Within PBEsol+D3(BJ), the (100) surface of BaAl2S4 (space group I422) (11.5 Å film) (remark: doubtful: it includes the strain energy of another functional's geometry) is found to have a surface energy γ of 0.49 J m⁻².
Within DFT-r2SCAN, the (100) Ag8Al3 surface (space group C2/m) (8.8 Å film) is found to have a surface energy γ of 1.17 J m⁻².
Within MGGAC, the (110) BiInMgSn surface (space group P4mm) (7.3 Å film) is found to have a work function φ of 4.26 eV.
HfNZr2 (space group Immm) was studied in DFT-r2SCAN, where its volume equals 18.1 A^3/atom.
Within DFT-HSE06, neutral V_Ga (8-fold site) in Al4BaGa3 (space group P4/mmm) (32-atom cell) (remark: doubtful) is found to have a near-Fermi-level density of states (DOS, window half-width ≈ 0.4 eV) of 0.209 states/eV per atom.
Within DFT-HSE06, a film, in (10-10) orientation, of CsMo2O8V (about 15 Å thick) is found to have an electron affinity χ of 3.59 eV.
Within HSE06@PBE, Ag2AlGaS4 (space group I-4) is found to have a calculated energy band gap of 2.69 eV.
Neutral V_As in a sheet of arsenic tritelluride (35-atom cell, As-rich) was studied in MACE-MPA-0 (machine-learned potential), where its ΔE_f equals 0.65 eV.